DFT results

When ZnSr2O3 (P-3m1, no. 164) (constrained to the Ca2ZnO3 lattice) is calculated with LDA, the elastic stiffness constant C33 is 317.7 GPa, the elastic stiffness constant C44 is 131.1 GPa, the Poisson's ratio (Hill) is 0.360, the speed of sound (longitudinal, polycrystalline) is 7.028 km s⁻¹, the aggregate shear-wave velocity VS is 3.285 km s⁻¹ and the Debye temperature ΘD from the average sound velocity is 485.2 K.

We ran GGA-PBEsol on TaCu2Al5 (I4/mmm) and found that its elastic stiffness constant C33 is 134.9 GPa, its elastic stiffness constant C44 is 87.55 GPa, its Poisson's ratio (Hill) is 0.312, its speed of sound (longitudinal, polycrystalline) is 5.631 km s⁻¹, its aggregate shear-wave velocity VS is 2.946 km s⁻¹ and its Debye temperature ΘD from the average sound velocity is 403.8 K.

When PbGe7 (P-4m2, no. 115) is calculated with GGA-PBEsol, the elastic stiffness constant C33 is 92.81 GPa, the elastic stiffness constant C44 is 41.37 GPa, the Poisson's ratio (Hill) is 0.259, the speed of sound (longitudinal, polycrystalline) is 4.194 km s⁻¹, the aggregate shear-wave velocity VS is 2.393 km s⁻¹ and the Debye temperature ΘD from the average sound velocity is 271.0 K.

We ran r²SCAN on Al2GaSb3 (P3m1, no. 156) and found that its elastic stiffness constant C33 is 111.3 GPa, its elastic stiffness constant C44 is 29.22 GPa, its Poisson's ratio (Hill) is 0.251, its empirically predicted hardness HV is 4.977 GPa, its speed of sound (longitudinal, polycrystalline) is 4.634 km s⁻¹ and its aggregate shear-wave velocity VS is 2.672 km s⁻¹.

We ran r²SCAN on ScAsTe (P4/nmm, no. 129) and found that its elastic stiffness constant C33 is 78.09 GPa, its elastic stiffness constant C44 is 32.61 GPa, its Poisson's ratio (Hill) is 0.268, its speed of sound (longitudinal, polycrystalline) is 4.466 km s⁻¹, its aggregate shear-wave velocity VS is 2.513 km s⁻¹ and its Debye temperature ΘD from the average sound velocity is 295.5 K.

We ran r²SCAN on InRb2H5 (P4/mmm, no. 123) (constrained to the K2InH5 lattice) and found that its elastic stiffness constant C33 is 73.28 GPa, its elastic stiffness constant C44 is 20.67 GPa, its Poisson's ratio (Hill) is 0.254, its speed of sound (longitudinal, polycrystalline) is 3.686 km s⁻¹, its aggregate shear-wave velocity VS is 2.117 km s⁻¹ and its Debye temperature ΘD from the average sound velocity is 269.4 K.

We ran GGA-PBEsol on HfLaSbO6 (P312, no. 149) and found that its elastic stiffness constant C33 is 149.7 GPa, its elastic stiffness constant C44 is 57.88 GPa, its Poisson's ratio (Hill) is 0.323, its speed of sound (longitudinal, polycrystalline) is 5.525 km s⁻¹, its aggregate shear-wave velocity VS is 2.826 km s⁻¹ and its Debye temperature ΘD from the average sound velocity is 388.8 K.

We ran r²SCAN on SrPbPBr (R3m, no. 160) (constrained to the BaSrPBr lattice) and found that its elastic stiffness constant C33 is 16.15 GPa, its elastic stiffness constant C44 is 9.66 GPa, its Poisson's ratio (Hill) is 0.202, its speed of sound (longitudinal, polycrystalline) is 2.472 km s⁻¹, its aggregate shear-wave velocity VS is 1.511 km s⁻¹ and its Debye temperature ΘD from the average sound velocity is 152.2 K.

When RbMgNaTe2 (I-4m2) is calculated with AM05, the elastic stiffness constant C33 is 23.77 GPa, the elastic stiffness constant C44 is 2.30 GPa, the Poisson's ratio (Hill) is 0.319, the speed of sound (longitudinal, polycrystalline) is 2.491 km s⁻¹, the aggregate shear-wave velocity VS is 1.285 km s⁻¹ and the Debye temperature ΘD from the average sound velocity is 130.6 K.

We ran GGA-PBEsol on Sc4CAs2 (I4/mmm) (on the lattice of Sc4CSb2) and found that its elastic stiffness constant C33 is 99.01 GPa, its elastic stiffness constant C44 is 34.03 GPa, its Poisson's ratio (Hill) is 0.164, its speed of sound (longitudinal, polycrystalline) is 5.211 km s⁻¹, its aggregate shear-wave velocity VS is 3.303 km s⁻¹ and its Debye temperature ΘD from the average sound velocity is 396.8 K.

We ran r²SCAN on GaRuV (P6_3/mmc, no. 194) (constrained to the VNiGa lattice) and found that its elastic stiffness constant C33 is 479.7 GPa, its elastic stiffness constant C44 is 29.92 GPa, its Poisson's ratio (Hill) is 0.389, its speed of sound (longitudinal, polycrystalline) is 6.435 km s⁻¹, its aggregate shear-wave velocity VS is 2.743 km s⁻¹ and its Debye temperature ΘD from the average sound velocity is 397.8 K.

We ran LDA on InTlF6 (R-3, no. 148) (constrained to the BiInF6 lattice) and found that its elastic stiffness constant C33 is 80.19 GPa, its elastic stiffness constant C44 is 31.99 GPa, its Poisson's ratio (Hill) is 0.323, its speed of sound (longitudinal, polycrystalline) is 3.385 km s⁻¹, its aggregate shear-wave velocity VS is 1.732 km s⁻¹ and its Debye temperature ΘD from the average sound velocity is 238.3 K.

We ran r²SCAN on Al7Ni3Pt2Co2 (P4/mmm, no. 123) and found that its elastic stiffness constant C33 is 223.9 GPa, its elastic stiffness constant C44 is 122.7 GPa, its Poisson's ratio (Hill) is 0.332, its speed of sound (longitudinal, polycrystalline) is 5.862 km s⁻¹, its aggregate shear-wave velocity VS is 2.943 km s⁻¹ and its Debye temperature ΘD from the average sound velocity is 425.0 K.

When AuAlGeSe4 (I-4) is calculated with r²SCAN, the elastic stiffness constant C33 is 61.50 GPa, the elastic stiffness constant C44 is 25.76 GPa, the Poisson's ratio (Hill) is 0.283, the speed of sound (longitudinal, polycrystalline) is 3.422 km s⁻¹, the aggregate shear-wave velocity VS is 1.881 km s⁻¹ and the Debye temperature ΘD from the average sound velocity is 213.6 K.

When SiGeO4 (I-4, no. 82) is calculated with HSE, the elastic stiffness constant C33 is 71.21 GPa, the elastic stiffness constant C44 is 23.15 GPa, the speed of sound (longitudinal, polycrystalline) is 4.615 km s⁻¹, the aggregate shear-wave velocity VS is 3.012 km s⁻¹ and the Debye temperature ΘD from the average sound velocity is 391.6 K.

When TaHfTiSe6 (P3m1, no. 156) is calculated with rVV10, the elastic stiffness constant C33 is 48.57 GPa, the elastic stiffness constant C44 is 13.24 GPa and the Poisson's ratio (Hill) is 0.238.

When TaYMg2O6 (R3, no. 146) is calculated with GGA-PBEsol, the elastic stiffness constant C33 is 221.8 GPa, the elastic stiffness constant C44 is 78.29 GPa, the Poisson's ratio (Hill) is 0.276, the speed of sound (longitudinal, polycrystalline) is 6.475 km s⁻¹, the aggregate shear-wave velocity VS is 3.603 km s⁻¹ and the Debye temperature ΘD from the average sound velocity is 528.2 K.

When TaCoGe2 (P4/nmm) (on the lattice of HfCoGe2) is calculated with GGA-PBEsol, the elastic stiffness constant C33 is 211.2 GPa, the elastic stiffness constant C44 is 94.62 GPa, the Poisson's ratio (Hill) is 0.246, the speed of sound (longitudinal, polycrystalline) is 4.819 km s⁻¹, the aggregate shear-wave velocity VS is 2.798 km s⁻¹ and the Debye temperature ΘD from the average sound velocity is 372.2 K.

We ran HSE on Cu2Pt3Ba (P6/mmm, no. 191) and found that its elastic stiffness constant C33 is 229.6 GPa, its elastic stiffness constant C44 is 54.85 GPa, its Poisson's ratio (Hill) is 0.294, its speed of sound (longitudinal, polycrystalline) is 4.038 km s⁻¹, its aggregate shear-wave velocity VS is 2.180 km s⁻¹ and its Debye temperature ΘD from the average sound velocity is 275.7 K.

When BiKF6 (R-3, no. 148) is calculated with HISS, the elastic stiffness constant C33 is 18.55 GPa, the elastic stiffness constant C44 is 5.57 GPa, the Poisson's ratio (Hill) is 0.299, the speed of sound (longitudinal, polycrystalline) is 2.099 km s⁻¹, the aggregate shear-wave velocity VS is 1.123 km s⁻¹ and the Debye temperature ΘD from the average sound velocity is 146.3 K.

When ZnNi2AuSc4 (R-3m, no. 166) is calculated with GGA-PBEsol, the elastic stiffness constant C33 is 156.1 GPa, the elastic stiffness constant C44 is 34.43 GPa, the Poisson's ratio (Hill) is 0.347, the speed of sound (longitudinal, polycrystalline) is 4.782 km s⁻¹, the aggregate shear-wave velocity VS is 2.317 km s⁻¹ and the Debye temperature ΘD from the average sound velocity is 302.0 K.

We ran rev-vdW-DF2 on CaAt2 (P-3m1, no. 164) and found that its elastic stiffness constant C33 is 18.99 GPa, its elastic stiffness constant C44 is 5.66 GPa and its Poisson's ratio (Hill) is 0.264.

When Hf2Cu2PbSiAs2 (P-4m2) is calculated with r²SCAN, the elastic stiffness constant C33 is 174.2 GPa, the elastic stiffness constant C44 is 57.02 GPa, the Poisson's ratio (Hill) is 0.274, the speed of sound (longitudinal, polycrystalline) is 4.459 km s⁻¹, the aggregate shear-wave velocity VS is 2.488 km s⁻¹ and the Debye temperature ΘD from the average sound velocity is 318.7 K.

In the lab, SrF2 (Fm-3m) shows a Debye temperature of 380 K. In the lab, SrF2 (cubic, Fm-3m) shows a Poisson's ratio of 0.29 (293 K, polycrystal average from single-crystal data). In the lab, SrF2 (fluorite, Fm-3m) shows a longitudinal speed of sound of 5.248 km/s (295 K, Hill average of single-crystal constants, ultrasonic pulse) and a transverse speed of sound of 2.844 km/s (300 K, Hill average of single-crystal constants, ultrasonic pulse). We ran GGA-PBEsol on SrF2 (P4/nmm, no. 129) and found that its elastic stiffness constant C33 is 149.1 GPa, its elastic stiffness constant C44 is 16.96 GPa, its Poisson's ratio (Hill) is 0.336, its speed of sound (longitudinal, polycrystalline) is 4.582 km s⁻¹, its aggregate shear-wave velocity VS is 2.279 km s⁻¹ and its Debye temperature ΘD from the average sound velocity is 310.0 K.

We ran HSE on Hf4Si2GeZn (P-6m2, no. 187) and found that its elastic stiffness constant C33 is 165.4 GPa, its elastic stiffness constant C44 is 72.40 GPa, its Poisson's ratio (Hill) is 0.358, its speed of sound (longitudinal, polycrystalline) is 4.008 km s⁻¹, its aggregate shear-wave velocity VS is 1.885 km s⁻¹ and its Debye temperature ΘD from the average sound velocity is 233.3 K.

When AuSr2O2I (R-3m, no. 166) is calculated with GGA-PBEsol, the elastic stiffness constant C33 is 81.35 GPa, the elastic stiffness constant C44 is 13.80 GPa, the Poisson's ratio (Hill) is 0.339, the speed of sound (longitudinal, polycrystalline) is 3.466 km s⁻¹, the aggregate shear-wave velocity VS is 1.710 km s⁻¹ and the Debye temperature ΘD from the average sound velocity is 197.4 K.

When In2Bi2La2O (I4/mmm, no. 139) is calculated with GGA-PBEsol, the elastic stiffness constant C33 is 114.5 GPa, the elastic stiffness constant C44 is 4.55 GPa, the Poisson's ratio (Hill) is 0.376, the speed of sound (longitudinal, polycrystalline) is 2.839 km s⁻¹, the aggregate shear-wave velocity VS is 1.268 km s⁻¹ and the Debye temperature ΘD from the average sound velocity is 139.7 K.

When CuV3Ti2 (R-3m, no. 166) is calculated with r²SCAN, the elastic stiffness constant C33 is 304.6 GPa, the elastic stiffness constant C44 is 78.00 GPa, the Poisson's ratio (Hill) is 0.307, the speed of sound (longitudinal, polycrystalline) is 6.529 km s⁻¹, the aggregate shear-wave velocity VS is 3.445 km s⁻¹ and the Debye temperature ΘD from the average sound velocity is 472.0 K.

We ran r²SCAN on GaB2NSb2 (P3m1, no. 156) and found that its elastic stiffness constant C33 is 254.9 GPa, its elastic stiffness constant C44 is 61.22 GPa, its Poisson's ratio (Hill) is 0.214, its speed of sound (longitudinal, polycrystalline) is 5.826 km s⁻¹, its aggregate shear-wave velocity VS is 3.514 km s⁻¹ and its Debye temperature ΘD from the average sound velocity is 456.9 K.

When NbNi2Ge2 (I4/mmm, no. 139) is calculated with GGA-PBEsol, the elastic stiffness constant C33 is 279.2 GPa, the elastic stiffness constant C44 is 57.50 GPa, the Poisson's ratio (Hill) is 0.362, the speed of sound (longitudinal, polycrystalline) is 5.489 km s⁻¹, the aggregate shear-wave velocity VS is 2.552 km s⁻¹ and the Debye temperature ΘD from the average sound velocity is 357.5 K.

We ran GGA-PBEsol on CuNiSr2 (P6_3/mmc, no. 194) and found that its elastic stiffness constant C33 is 33.37 GPa, its elastic stiffness constant C44 is 5.02 GPa, its Poisson's ratio (Hill) is 0.317, its speed of sound (longitudinal, polycrystalline) is 3.098 km s⁻¹, its aggregate shear-wave velocity VS is 1.604 km s⁻¹ and its Debye temperature ΘD from the average sound velocity is 174.3 K.

We ran GGA-PBEsol on CoTi3Hf3Sb2 (P-62m, no. 189) and found that its elastic stiffness constant C33 is 198.3 GPa, its elastic stiffness constant C44 is 79.03 GPa, its Poisson's ratio (Hill) is 0.276, its speed of sound (longitudinal, polycrystalline) is 4.809 km s⁻¹, its aggregate shear-wave velocity VS is 2.674 km s⁻¹ and its Debye temperature ΘD from the average sound velocity is 335.0 K.